First-principles data

Ru(0001) surface with a 1/4 ML p(2×2) oxygen adlayer in hcp hollow sites, I atom (bonded to Si) of intact adsorbed SiH2I2, coverage = 0.99/nm2 by PBEsol ΔSCF on r2SCAN+rVV10 geometries (remark: its lab check passed, but had no case like this; at best metastable, as a reacted form is lower; a charge-transfer final state, so the main line may lie higher) => I 3d5/2 BE (vs. EF, one-point calibration to experiment) 618.70 eV
hydroxyl-covered monoclinic HfO2(-111) with OH densities of 2.3 nm⁻² (terminal) and 2.3 nm⁻² (bridging), I atom (in HHfI2O; bonded to Hf) of the adsorbed product of the step O-HfI3* + H2O → O-HfI2(OH)* + HI (earlier: HfI4 binds at O-H and loses I as HI), coverage = 0.76/nm2 by HSE06 ΔSCF on r2SCAN+rVV10 geometries (remark: its lab check passed, but had no case like this; the product may have lower forms) => I 3d5/2 XPS peak position on a binding-energy scale zeroed at the adsorbate-free surface's vacuum level and calibrated with one measured line 624.41 eV